First-principles data

We ran r²SCAN on manganese cobalt beryllium silicide (Mn2Co13Be3Si2) (I4/mmm, No. 139) and found that its calculated density is 7.67 g/cm^3, its crystal binding energy relative to isolated atoms is 4.67 eV/atom and its DOS(EF) is 0.31 per eV per atom.
We ran r²SCAN on strontium cobalt oxide (SrCoO2) (P4/nmm, No. 129) and found that its calculated density is 4.80 g/cm^3, its energy relative to competing phases is 267 meV/atom and its crystal binding energy relative to isolated atoms is 4.88 eV/atom.
We ran PBEsol on CsCl-type TaW and found that its calculated density is 18.35 g/cm^3 and its DOS(EF) is 0.74 per eV per atom.
We ran r²SCAN on beryllium molybdenum oxide (BeMo2O4) (Fd-3m, No. 227) and found that its calculated density is 6.64 g/cm^3, its energy relative to competing phases is 101 meV/atom, its crystal binding energy relative to isolated atoms is 5.88 eV/atom and its DOS(EF) is 0.11 per eV per atom.
We ran r²SCAN on BrCY2 (P63/mmc, No. 194) and found that its calculated density is 5.39 g/cm^3, its energy relative to competing phases is -15 meV/atom, its crystal binding energy relative to isolated atoms is 5.46 eV/atom and its DOS(EF) is 0.46 per eV per atom.
When cesium manganese telluride (Cs2Mn3Te4) (Ibam, No. 72) is calculated with r²SCAN, the calculated density is 4.82 g/cm^3, the energy relative to competing phases is -81 meV/atom and the crystal binding energy relative to isolated atoms is 3.21 eV/atom.
When cesium cobalt sulfide (CsCo2S2) (I4/mmm, No. 139) is calculated with r²SCAN, the calculated density is 5.03 g/cm^3, the energy relative to competing phases is 46 meV/atom, the crystal binding energy relative to isolated atoms is 3.93 eV/atom and the DOS(EF) is 0.45 per eV per atom.
We ran r2SCAN+U on manganese molybdenum chloride (MnMo2Cl6) (P42/mmc, No. 131) and found that its calculated density is 3.41 g/cm^3 and its energy relative to competing phases is 237 meV/atom.
When SrFe2As2 (P2/c) is calculated with r²SCAN, the calculated density is 5.49 g/cm^3, the energy relative to competing phases is 82 meV/atom, the crystal binding energy relative to isolated atoms is 3.93 eV/atom and the DOS(EF) is 0.18 per eV per atom. In experiments on SrFe2As2 (ThCr2Si2 type, I4/mmm), the density is 6.098 g/cm³ (single crystal, 250 K, single-crystal x-ray diffraction).
When cubic BaFeO3 (Pm-3m, No. 221) is calculated with r²SCAN, the calculated density is 6.55 g/cm^3, the crystal binding energy relative to isolated atoms is 5.24 eV/atom and the DOS(EF) is 0.11 per eV per atom. Experimentally, BaFeO3 (perovskite type) has a density of 6.303 g/cm³ (X-ray cell volume).
We ran r²SCAN on CrO (chromium(II) oxide) (P42/mmc, No. 131) and found that its calculated density is 4.90 g/cm^3, its energy relative to competing phases is 80 meV/atom and its crystal binding energy relative to isolated atoms is 5.10 eV/atom.
We ran r²SCAN on BaFFeO2 (P4/mmm, No. 123) and found that its calculated density is 6.15 g/cm^3, its energy relative to competing phases is 127 meV/atom and its crystal binding energy relative to isolated atoms is 5.29 eV/atom.